{"compound": "SnAuSb2", "space_group": "I-42d, tetragonal", "system": "Si_Sn center, 1 out of 8", "method": "HSE06 hybrid DFT", "D(E) averaged from about 0.4 eV below to about 0.4 eV above E_F [states/eV per atom]": 0.390}
{"compound": "SrBaNCl", "space_group": "R3m, rhombohedral", "system": "(11-20) facet, 11.8 Å thick", "method": "HSE12s", "theoretical band gap [eV]": 1.62}
{"compound": "IrTiGe", "space_group": "P-6m2, hexagonal", "method": "MACE-MPA-0 (machine-learned potential)", "isotropic shear modulus μ (Hill approximation) [GPa]": 67.04, "Young's modulus E in the Hill approximation [GPa]": 180.9, "elastic modulus C11 [GPa]": 367.0, "elastic modulus C12 [GPa]": 249.2, "elastic modulus C13 [GPa]": 77.08, "elastic modulus C33 [GPa]": 311.8}
{"compound": "PdKCsH2", "space_group": "I4mm, tetragonal", "method": "DFT (PBEsol)", "ΔH_f [eV/atom]": -0.22}
{"compound": "Co6Ni5", "space_group": "C2/m, monoclinic", "method": "DFT (PBEsol)", "average distance from Co to its 12 nearest neighbors [Å]": 2.446}
{"compound": "Co2RhSc3", "space_group": "P4/mmm, tetragonal", "system": "(101) facet, 8.9 Å thick", "method": "MACE-MPA-0 (machine-learned potential)", "surface energy σ [J m-2]": 1.94}
{"compound": "Mo2GaC MAX phase", "space_group": "P63/mmc", "system": "(10-10) surface, 13.1 Å film", "method": "r2SCAN meta-GGA", "D(E) averaged from about 0.2 eV below to about 0.2 eV above E_F [states/eV per atom]": 0.732}
{"compound": "GaAgPdPt", "space_group": "P4mm, tetragonal", "system": "Sn_Ga center, 1 out of 8", "method": "r2SCAN meta-GGA", "D(E) averaged from about 0.4 eV below to about 0.4 eV above E_F [states/eV per atom]": 0.264}
{"compound": "orthorhombic calcium metagermanate perovskite", "system": "(100) facet, 5.3 Å thick", "method": "r²SCAN+rVV10", "surface energy σ [J m-2]": 1.26}
{"compound": "PtSnO4", "space_group": "P2/m, monoclinic", "system": "vanadium at the Sn position, 1 out of 4", "method": "SCAN+rVV10", "remark": "doubtful: it includes the strain energy of another functional's geometry", "ΔE_sub [eV]": -2.52}
{"compound": "At2Br", "space_group": "C2, monoclinic", "system": "atomically thin sheet, 4-layer", "method": "r²SCAN+D3(BJ)", "electron affinity [eV]": 5.10}
{"compound": "Al6PAs4Sb", "space_group": "Pm", "system": "Ge substituting for Sb, 1 in 4", "method": "HSE06 hybrid DFT", "theoretical largest E_g near the Fermi energy [eV]": 1.002, "theoretical highest occupied to lowest unoccupied eigenvalue gap [eV]": 0.000}
{"compound": "Y5InSe4", "space_group": "I4/m", "system": "neutral Y interstitial, 30-atom cell", "method": "r2SCAN meta-GGA", "greatest distance moved by any host atom [Å]": 1.153}
{"compound": "Al4P2AsSb", "space_group": "P3m1", "system": "(11-20) surface, 4.0 Å film", "method": "r²SCAN+rVV10", "theoretical band gap [eV]": 2.17}
{"compound": "Mo2WTaSe8", "space_group": "Cm, monoclinic", "system": "Mo_i^{0} center, pure-element reservoirs, 24-atom supercell", "method": "r2SCAN meta-GGA", "remark": "doubtful: it includes the strain energy of another functional's geometry", "formation energy [eV]": 1.64}
{"compound": "Ni3Pt2Co2", "space_group": "C2/m, monoclinic", "method": "DFT (PBEsol)", "remark": "without LO-TO splitting", "top zone-centre optical mode [cm-1]": 258}